According to HSE06, fluorine on the carbon site adjacent to vanadium on the silicon site in 4H-CSi (4H polytype, charge +2, spin 1, on the hexagonal site of C and the quasi-cubic site of Si, about C1 symmetry, nucleus: C with 3 Si at 1.86 to 1.87 Å and 1 V at 2.03 Å, 2.03 Å from the atom with the most spin) has a principal ¹³C hyperfine coupling constant of smallest magnitude of -14.6 MHz, a ¹³C hyperfine principal value A_2 (intermediate in magnitude) of -14.9 MHz, a largest-magnitude principal value of the ¹³C hyperfine tensor of -16.1 MHz and a core polarisation term of the ¹³C isotropic HFCC of 2.02 MHz.